{"formula": "Sc2AsTe", "sg": "#166", "xc": "r2SCAN", "density [g/cm³]": 5.29, "energy above competing phases [meV/atom]": 38, "cohesive energy [eV/atom]": 4.81, "states at Fermi level [per eV per atom]": 0.47}
{"formula": "HfCu6Zn2Ga4 intermetallic", "sg": "#71", "case": "(001) face", "xc": "r2SCAN", "remark": "on the HfCu2Ga2 side of (001), next to Cu and Hf", "energy of NH3's fragments side by side in r2SCAN [eV]": -1.81}
{"formula": "Rb17Na6InAl8F48", "sg": "#225", "xc": "r2SCAN", "magnetic moment [μB/atom]": 0.0}
{"formula": "MgWO4", "sg": "Cmmm", "xc": "r2SCAN+U", "shear modulus [GPa]": 87, "Young's modulus [GPa]": 220}
{"formula": "calcium technetium oxide CaTc2O8", "sg": "#164", "xc": "r2SCAN", "volume [Å³/atom]": 18}
{"formula": "NaCo8Al6Sb2", "sg": "P4/mmm", "xc": "r2SCAN", "magnetic moment [μB/atom]": 0.0}
{"formula": "sodium erbium molybdenum oxide Na5ErMo4O16", "sg": "#88", "xc": "G₀W₀@r2SCAN", "remark": "4f levels left out", "least direct gap by G0W0 from r2SCAN [eV]": 6.45, "excess of the least direct gap over the band gap by G0W0 from r2SCAN [eV]": 0.00}
{"formula": "NiGa15AlSn7O40", "sg": "#1", "xc": "r2SCANh", "calculated band gap [eV]": 2.6}
{"formula": "Lu2MgSiO6", "sg": "#14", "xc": "r2SCAN", "volume [Å³/atom]": 10}
{"formula": "Tl2Co2O7", "sg": "Fd-3m", "xc": "r2SCAN", "magnetic moment [μB/atom]": 0.0}
{"formula": "La3ZnGaSeS6", "sg": "#173", "xc": "r2SCAN+rVV10", "bulk modulus [GPa]": 62}
{"formula": "Ag2Sb2O7", "sg": "Fd-3m", "xc": "r2SCAN", "density [g/cm³]": 6.99, "energy above competing phases [meV/atom]": 23, "cohesive energy [eV/atom]": 3.79, "states at Fermi level [per eV per atom]": 0.32}
{"formula": "ordered Mg0.75Cd0.25In2S4", "sg": "#10", "xc": "r2SCAN+rVV10", "density [g/cm³]": 4.31, "energy above competing phases [meV/atom]": 16, "cohesive energy [eV/atom]": 3.74}
{"formula": "InHf2ZrS6", "sg": "P-31m", "xc": "r2SCAN+rVV10", "magnetic moment [μB/atom]": 0.0}
{"formula": "beta-bismuth trioxide", "experiment": "density 9.14 g/cm³ (β, tetragonal); Bi2O3 (P21/c): cohesive energy 3.5977 eV per atom (298 K, enthalpy of atomisation at 298.15 K)", "xc": "r2SCAN+rVV10", "density [g/cm³]": 9.25, "energy above competing phases [meV/atom]": 13, "cohesive energy [eV/atom]": 4.06}
{"formula": "Ba3SrZrW3O6N6", "sg": "#9", "xc": "r2SCAN+rVV10", "bulk modulus [GPa]": 134}
{"formula": "BeSiB2", "sg": "#141", "case": "(116) face", "xc": "r2SCAN", "work function [eV]": 4.9}
{"formula": "ordered Ga0.5Al1.5O3", "sg": "#33", "case": "interstitial gold", "xc": "r2SCAN, against HSE06's band edges", "defect's donor level, below the conduction-band bottom [eV]": 1.30, "defect's deepest level, from the nearer band edge [eV]": 2.15, "defect's acceptor level, above the valence-band top [eV]": 4.60}
{"formula": "potassium niobium oxide KNb2O5", "sg": "#12", "xc": "r2SCAN", "formation energy [eV/atom]": -2.7}
{"formula": "lithium manganese hafnium oxide Li2MnHfO4", "sg": "#91", "xc": "r2SCAN+U", "shear modulus [GPa]": 60, "Young's modulus [GPa]": 153}
{"formula": "Ac3GeS2", "sg": "#51", "xc": "r2SCAN", "shear modulus [GPa]": 37, "Young's modulus [GPa]": 94}
{"formula": "thallic sulfide", "sg": "#166", "case": "(0001) face", "xc": "r2SCAN+rVV10", "ionization potential [eV]": 6.7}
{"formula": "Mg2InGaI6", "sg": "P21/m", "case": "(10-2) surface", "xc": "r2SCAN+rVV10", "surface energy [J/m2]": 0.2}
{"formula": "barium palladium titanium oxide Ba4Pd2TiO8", "sg": "#71", "case": "(001) face, slab: large", "xc": "the study of adsorption in HSE06+D4 (starting from r2SCAN's structures)", "adsorption energy of CO by HSE06+D4 [eV]": -0.58}
{"formula": "Al2PBr3", "sg": "#122", "xc": "r2SCAN", "formation energy [eV/atom]": -1.1}
{"formula": "calcium cobalt silicide CaCo7Si3", "sg": "#139", "xc": "r2SCAN", "formation energy [eV/atom]": -0.3}
{"formula": "sodium bismuth niobium oxide Na8Bi3Nb5O24", "sg": "#146", "xc": "HSE06", "calculated band gap [eV]": 3.2}
{"formula": "Sr2LaCuNi2Mo2O12", "sg": "P21", "xc": "r2SCAN+U", "magnetic moment [μB/atom]": 0.0}
{"formula": "NbCuSi", "sg": "P4/nmm", "xc": "r2SCAN, quasi-harmonic to first order", "mean linear thermal expansion at 300 K by r2SCAN [10⁻⁶/K]": 8.2, "mean linear thermal expansion from 300 to 1000 K by r2SCAN [10⁻⁶/K]": 8.9, "mean Grüneisen parameter at 300 K by r2SCAN": 1.78, "thermal pressure coefficient at 300 K by r2SCAN [MPa/K]": 4.67, "thermal expansion along a at 300 K by r2SCAN [10⁻⁶/K]": 7.4, "thermal expansion along b at 300 K by r2SCAN [10⁻⁶/K]": 7.4}
{"formula": "KYbP2O7·2H2O", "sg": "#14", "xc": "r2SCAN", "remark": "the magnetic order is undecided", "magnetic moment [μB/atom]": 0.1}
{"formula": "Ge9Se16F4", "sg": "#82", "xc": "r2SCAN+rVV10", "magnetic moment [μB/atom]": 0.0}
{"formula": "MgAl3PTe4", "sg": "#1", "xc": "r2SCAN", "volume [Å³/atom]": 30}